| Crystal | Symmetry | Case | Method | Remark | Result |
|---|---|---|---|---|---|
| ScTiCN | R3m | (11-20) surface plane, slab thickness = 4.7 Å | PBE | doubtful | density of states within about 0.2 eV of the Fermi level 0.332 states/eV per atom |
| NaBiS2 | Fdd2 | (010) surface plane, slab thickness = 8.8 Å | r²SCAN | - | ionization energy 5.19 eV |